Calculated properties

We ran DFT-PBE on a neutral O monovacancy (site 4 of 6) in Hf3ZrO8 (Pmm2, no. 25) (calculated in a cell of 24 atoms) and found that its maximum displacement of a host atom from its unrelaxed position is 0.139 Å. We ran DFT (LDA) on 4Hb-TaSe2 and found that its density of states within about 0.4 eV of the Fermi energy is 0.543 states/eV per atom.